MnFe2Ni9 (space group P4/mmm) by PBEsol → formation energy -0.09 eV/atom
trigonal SnHfSSe3 (space group P3m1) by GW (G0W0@LDA) → theoretical band gap 0.63 eV
wurtzite GaN (space group P63mc) by optB88-vdW → lowest optical phonon at the zone centre (negative if imaginary) 130.6 cm⁻¹
trigonal GaBSb2 (space group P3m1) by r2SCAN → density of states within about 0.2 eV of the Fermi level 0.055 states/eV per atom
orthorhombic Ta2AsP (space group Imm2), biaxially strained by -0.75% in the (001) plane by TPSS → density of states within about 0.2 eV of the Fermi level 0.132 states/eV per atom
orthorhombic FeMg3Si2O8 (space group Pmc2_1), biaxially strained by -1% in the (001) plane by PBEsol → volume 10.4 Å³/atom
cubic TiSi3Ge4 (space group P-43m) by GW (G0W0@PBE) → theoretical band gap 0.55 eV
orthorhombic Ti2SnBa3O9 (space group Cmm2) by r2SCAN (remark: doubtful) → hole mass (harmonic mean over directions) 1.183 m_e
tetragonal SnRuSr2O6 (space group P4/mmm), at 5 GPa by LAK → theoretical band gap 0.00 eV
monoclinic Re2NbTa (space group P2/m) by r2SCAN (remark: doubtful: it includes the strain energy of another functional's geometry) → formation energy -0.23 eV/atom
rhombohedral Cs2HF (space group R-3m), uniaxial strain ∥ [0001]: +2.4%, transverse dimensions constant by LDA (remark: doubtful; without LO-TO splitting) → highest zone-center phonon 622 cm-1
rhombohedral AlGaIn2O6 (space group R3) by SevenNet-0 (machine-learned potential) → volume 11.3 Å³/atom
hexagonal IrGd2Si3 (space group P6/mmm) by PBE+U → largest spin moment on one atom 6.920 μB
Cs2Zn3GeAs4 (space group C222) by PET-OMat-S (machine-learned potential) → formation energy -0.34 eV/atom
monoclinic V3CN2 (space group C2/m) by PET-OMat-S (machine-learned potential) → volume 8.9 Å³/atom
WMoS4, sheet by HSE06 (remark: doubtful: the k-points may have missed a band edge, or a crossing of bands) → ionization potential 6.10 eV
cubic TiAs (space group Fm-3m) by LDA → volume 16.4 Å³/atom
zincblende ZnSe, biaxially strained by +1% in the (111) plane by GW (G0W0@PBE) → theoretical smallest direct gap 1.970 eV [observed: unstrained ZnSe (F-43m): band gap = 2.6 eV (300 K)]
rhombohedral Al7P4As3 (space group R3m), R3m ordering, 14% unlike pairs by LDA (remark: doubtful: it includes the strain energy of another functional's geometry) → formation energy -0.55 eV/atom
orthorhombic Co5Fe5V2Dy (space group Imm2) by PBE → lattice constant a 4.643 Å, lattice constant b 8.377 Å, lattice constant c 8.398 Å
WMo3 (space group Cmmm), -4.5% uniaxial strain along [010], other dimensions held by PBEsol → density of states within about 0.2 eV of the Fermi level 0.603 states/eV per atom, mean Fermi velocity 7.496 10⁵ m/s, uniaxial stress, positive in tension -23.24 GPa
H2O (space group P42nm), +2.4% uniaxial strain along [001] by LDA → theoretical band gap 5.76 eV [observed: unstrained H2O (ice, P63/mmc): optical gap = 7.4 eV (ultraviolet absorption edge)]
trigonal Zn4S3Se (space group P3m1), -1% uniaxial deformation along [11-20] by HSE06@PBE → theoretical band gap 2.68 eV
trigonal GeSi9C2 (space group P3m1), biaxially strained by +1.5% in the (0001) plane by optB86b-vdW → density of states within about 0.4 eV of the Fermi level 0.080 states/eV per atom